Q: What does DFT (LDA) give for SnMgTe₂ (space group P3m1)?
A: The lowest optical phonon at the zone centre (negative if imaginary) is 20.99 cm⁻¹.

Task: estimate the DFT (r2SCAN) result for Cd2Nb2O7 (space group Fd-3m).
Answer: lowest optical phonon at the zone centre (negative if imaginary) -99.78 cm⁻¹, mean electronic relative permittivity 5.833, long-wavelength refractive index (mean over directions) 2.415 and birefringence (extraordinary less ordinary index) 0.000

Q: What does EAM (force field) give for ZrNi₅ (space group Cmmm) (+1.6% uniaxial deformation along [010])?
A: The lowest optical phonon at the zone centre (negative if imaginary) is 129.5 cm⁻¹.

Q: What does DFT-PBEsol give for Ge₂Sn₅C (space group Pmm2)?
A: The lowest optical phonon at the zone centre (negative if imaginary) is 36.83 cm⁻¹.

Q: What does MACE-MPA-0+D3(BJ) (machine-learned potential) give for YBiO₂I₂ (space group P4mm) (+3% biaxial strain parallel to (001))?
A: The lowest optical phonon at the zone centre (negative if imaginary) is 26.94 cm⁻¹.

Q: What does hybrid DFT (HSE06) give for ZrHfZn₄ (space group F4̄3m) (in the unit cell of ZrTiZn₄)?
A: The lowest optical phonon at the zone centre (negative if imaginary) is 106.5 cm⁻¹.

Q: What does DFT (r2SCAN) give for CsMgBeBr₅ (space group P1) (in the unit cell of CsMgBeCl₅)?
A: The lowest optical phonon at the zone centre (negative if imaginary) is 47.92 cm⁻¹.

Task: estimate the PBEsol+D3(BJ) result for BeS (space group P3̄m1) (-1% biaxial strain parallel to (0001)).
Answer: lowest optical phonon at the zone centre (negative if imaginary) 167.7 cm⁻¹